crystal  system  theory  remark  adsorbate binding energy Eb (more negative = stronger binding) [eV]
adsorbed CH₄ on amorphous SiO₂ at an OH coverage of 4.1 groups per nm²  associative (non-dissociative) adsorption at 0.69 nm⁻²  RPA@PBEsol//r2SCAN+rVV10  the same calculation in CCSD(T)-corrected RPA+rSE missed its lab check; one small patch, and a learned potential made the glass; the surface is metastable, as it has a lower form  -0.14